Crystal & Space group & Method & Result \\
\hline
TiAg2BaSe3S & P1 & r2SCAN+rVV10 & EFG tensor eigenvalue Vzz for Ba -3.68 ×10²¹ V/m²; EFG asymmetry parameter η at the Ba site 0.90; magnitude of e²qQ/h at the Ba site 21.0 MHz; highest Ba NQR frequency 11.8 MHz; EFG tensor eigenvalue Vzz for Ti 2.21 ×10²¹ V/m²; EFG asymmetry parameter η at the Ti site 0.88 \\
BiSrNa2H & P4/mmm & r2SCAN+rVV10 & EFG tensor eigenvalue Vzz for Na -0.08 ×10²¹ V/m²; EFG asymmetry parameter η at the Na site 0.25; magnitude of e²qQ/h at the Na site 0.201 MHz; highest Na NQR frequency 0.102 MHz; EFG tensor eigenvalue Vzz for Sr 3.85 ×10²¹ V/m²; EFG asymmetry parameter η at the Sr site 0.00 \\
AuFe2Y5 & I4/mcm & DFT (r2SCAN) & EFG tensor eigenvalue Vzz for Fe -2.51 ×10²¹ V/m²; EFG asymmetry parameter η at the Fe site 0.30 \\
Cu3PSe4 & Pmn21 & DFT (r2SCAN) & EFG tensor eigenvalue Vzz for P 0.25 ×10²¹ V/m²; EFG asymmetry parameter η at the P site 0.21 \\
Ni9FeY2 & Cmmm & DFT (r2SCAN) & EFG tensor eigenvalue Vzz for Y 6.85 ×10²¹ V/m²; EFG asymmetry parameter η at the Y site 0.13; EFG tensor eigenvalue Vzz for Fe 5.73 ×10²¹ V/m²; EFG asymmetry parameter η at the Fe site 0.34 \\
ZnCo4Y & F-43m & DFT (r2SCAN) & EFG tensor eigenvalue Vzz for Y 0.00 ×10²¹ V/m²; EFG tensor eigenvalue Vzz for Co -3.02 ×10²¹ V/m²; EFG asymmetry parameter η at the Co site 0.00; magnitude of e²qQ/h at the Co site 30.7 MHz; highest Co NQR frequency 6.58 MHz; EFG tensor eigenvalue Vzz for Zn 0.00 ×10²¹ V/m² \\
Bi2La4PN2 & C2/m & r2SCAN+rVV10 & EFG tensor eigenvalue Vzz for N -1.17 ×10²¹ V/m²; EFG asymmetry parameter η at the N site 0.02; magnitude of e²qQ/h at the N site 0.579 MHz; highest N NQR frequency 0.437 MHz \\
Ba3In2Al & P21/c & DFT (r2SCAN) & EFG tensor eigenvalue Vzz for Al 1.28 ×10²¹ V/m²; EFG asymmetry parameter η at the Al site 0.53; magnitude of e²qQ/h at the Al site 4.55 MHz; highest Al NQR frequency 1.30 MHz \\
GaCu2BSe4 & I-4 & DFT (r2SCAN) & EFG tensor eigenvalue Vzz for Ga -1.14 ×10²¹ V/m²; EFG asymmetry parameter η at the Ga site 0.00; magnitude of e²qQ/h at the Ga site 4.72 MHz; highest Ga NQR frequency 2.36 MHz; EFG tensor eigenvalue Vzz for B 0.00 ×10²¹ V/m²; EFG tensor eigenvalue Vzz for Se -20.6 ×10²¹ V/m² \\
EuFrF3 & Pm-3m & DFT (r2SCAN) & EFG tensor eigenvalue Vzz for Fr 0.00 ×10²¹ V/m²; EFG tensor eigenvalue Vzz for Eu 0.00 ×10²¹ V/m²; EFG tensor eigenvalue Vzz for F 0.19 ×10²¹ V/m²; EFG asymmetry parameter η at the F site 0.00 \\
AlGa2ZnSr & I-4m2 & DFT (r2SCAN) & EFG tensor eigenvalue Vzz for Al -1.85 ×10²¹ V/m²; EFG asymmetry parameter η at the Al site 0.00; magnitude of e²qQ/h at the Al site 6.56 MHz; highest Al NQR frequency 1.97 MHz \\
ZnCaAsCl & R-3m & r2SCAN+rVV10 & EFG tensor eigenvalue Vzz for Ca 0.78 ×10²¹ V/m²; EFG asymmetry parameter η at the Ca site 0.00; magnitude of e²qQ/h at the Ca site 0.772 MHz; highest Ca NQR frequency 0.165 MHz; EFG tensor eigenvalue Vzz for Zn 0.94 ×10²¹ V/m²; EFG asymmetry parameter η at the Zn site 0.00 \\
cubic TiRb2F6 & Fm-3m & DFT (r2SCAN) & EFG tensor eigenvalue Vzz for Rb 0.00 ×10²¹ V/m²; EFG tensor eigenvalue Vzz for Ti 0.00 ×10²¹ V/m²; EFG tensor eigenvalue Vzz for F 3.31 ×10²¹ V/m²; EFG asymmetry parameter η at the F site 0.00 \\
CuNi2Y5 & I4/mcm & DFT (r2SCAN) & EFG tensor eigenvalue Vzz for Ni -4.49 ×10²¹ V/m²; EFG asymmetry parameter η at the Ni site 0.19; magnitude of e²qQ/h at the Ni site 17.6 MHz; highest Ni NQR frequency 8.85 MHz; EFG tensor eigenvalue Vzz for Cu 0.21 ×10²¹ V/m²; EFG asymmetry parameter η at the Cu site 0.00 \\
AgPd3Sr2Sb4 & P-4m2 & DFT (r2SCAN) & EFG tensor eigenvalue Vzz for Sr 1.56 ×10²¹ V/m²; EFG asymmetry parameter η at the Sr site 0.51; magnitude of e²qQ/h at the Sr site 11.5 MHz; highest Sr NQR frequency 1.88 MHz; EFG tensor eigenvalue Vzz for Ag -0.61 ×10²¹ V/m²; EFG asymmetry parameter η at the Ag site 0.00 \\
GaNb4Te4Se4 & F-43m & r2SCAN+rVV10 & EFG tensor eigenvalue Vzz for Ga -1.55 ×10²¹ V/m²; EFG asymmetry parameter η at the Ga site 0.61; magnitude of e²qQ/h at the Ga site 6.41 MHz; highest Ga NQR frequency 3.39 MHz; EFG tensor eigenvalue Vzz for Nb -4.73 ×10²¹ V/m²; EFG asymmetry parameter η at the Nb site 0.52 \\